First-principles data

Formula	Symmetry	Theory	Result	measured
trigonal As₂Te₂IBr	P3m1	r2SCAN+rVV10	lowest optical vibration at Γ 21 cm⁻¹; highest vibration at Γ, with the longitudinal shift 233 cm⁻¹; mean frequency of the polar vibrations 72 cm⁻¹	-
monoclinic Cd₅Te₄I₂	Cm	optB86b-vdW	volume 36.6 Å³ per atom	-
Ca(SCN)2	Immm	r2SCAN, of the electrons alone, at long wavelengths	birefringence 0.582; refractive index 1.821	-
Pt2ScTe6	P-3m1	rev-vdW-DF2	calculated band gap 0.00 eV	-
rhombohedral WHfNa₂O₆	R3̄	a calculation of effective masses (r2SCAN on HSE06's structure, without spin-orbit coupling)	mean hole mass 4.10 mₑ; density-of-states mass of the electrons 3.57 mₑ; electron mass in the lightest direction 0.56 mₑ; electron mass in the heaviest direction 0.60 mₑ; electrons' distance to the next band at their edge 1.59 eV; density-of-states mass of the holes 15.75 mₑ	-
tetragonal Ni₂SrP₂	I4/mmm	r2SCAN meta-GGA	magnetic moment 0.00 μB per atom	-
monoclinic Sb₂AsO₈P	P2₁/m	r2SCAN meta-GGA	hole mass in the heaviest direction 21.62 mₑ; holes' distance to the next band at their edge 0.02 eV; electrons' least distance to the next band, among the states near their edge 0.00 eV; holes' least distance to the next band, among the states near their edge 0.00 eV; distance from the electrons' edge to the other spin's 0.00 eV; distance from the holes' edge to the other spin's 0.00 eV	-
cubic PdGeS	P2₁3	HSE06 hybrid DFT	calculated band gap 0.57 eV	-
tetragonal NiTi₃N	I4/mcm	r2SCAN+rVV10	volume 12.9 Å³ per atom	-
PtTe2	P-3m1	PBEsol with the coupling to phonons	Sommerfeld coefficient γ 4.20 mJ/(mol K²)	-
BaAg	Pm-3m	r2SCAN meta-GGA	density 6.00 g/cm³; energy above competing phases 39 meV/atom; cohesive energy 2.68 eV/atom; states at Fermi level 0.94 per eV per atom	BaAg (FeB type, Pnma): density 5.68 g/cm³ (X-ray diffraction)
tetragonal BeLaSi	I4₁md	r2SCAN meta-GGA	density 4.77 g/cm³; energy above competing phases 41 meV/atom; cohesive energy 4.70 eV/atom; states at Fermi level 0.43 per eV per atom	-
orthorhombic Ag₄SeS	Amm2	HSE06 hybrid DFT	calculated band gap 1.62 eV	-
rhombohedral SnLiF₃	R3m	rev-vdW-DF2	volume 13.5 Å³ per atom	-
cubic PtLaB	P2₁3	r2SCAN meta-GGA	magnetic moment 0.00 μB per atom	-
orthorhombic GaScH	Cmcm	a learned potential, harmonic, on a structure that the potential relaxed and DFT didn't	lowest optical phonon at Γ (negative if imaginary) by a learned potential 96 cm⁻¹; highest phonon at Γ without the LO shift by a learned potential 1221 cm⁻¹; lowest phonon among the waves that double the cell (negative if imaginary) by a learned potential -31 cm⁻¹; most imaginary phonon (negative, or 0 if there is none) by a learned potential -33 cm⁻¹; top of the phonon spectrum by a learned potential 1238 cm⁻¹	-
ZnW2O5Cl4	I-4m2	r2SCAN+D4	magnetic moment 0.00 μB per atom	-
trigonal Pb₂TeI₂	P3̄m1	HSE06 hybrid DFT	calculated band gap 1.99 eV	-
hexagonal BiCuCa	P6₃mc	r2SCAN meta-GGA	formation energy -0.57 eV per atom	-
half-Heusler SnCuMg	-	r2SCAN meta-GGA	least plasma energy over polarisations 7.10 eV; share of sunlight that a flat surface absorbs 32 %; plasmonic quality −ε1/ε2 at 250 nm 1.09; reflectance at 250 nm 63 %; transmittance of daylight through a film 10 nm thick 69 %	-
MgTe3	Im-3m	r2SCAN, for the best-conducting or the mean polarisation	energy of the lowest plasmon for the best-conducting or the mean polarisation 16.77 eV	-
trigonal Cd₂CaSb₂	P3̄m1	AMSET in r2SCAN with spin-orbit coupling	Seebeck coefficient with 10¹⁹ holes per cm³ at 600 K by AMSET 284 μV/K	-
tetragonal Ta₂KRbO₆	P4/mmm	r2SCAN meta-GGA	density 7.46 g/cm³; energy above competing phases 11 meV/atom; cohesive energy 6.33 eV/atom	-
cubic AuNa₃O	Pm3̄m	r2SCAN meta-GGA	density-of-states mass of the electrons 0.65 mₑ; electron mass in the lightest direction 0.29 mₑ; electron mass in the heaviest direction 0.29 mₑ; electrons' distance to the next band at their edge 4.27 eV; density-of-states mass of the holes 2.67 mₑ; hole mass in the lightest direction 1.30 mₑ	-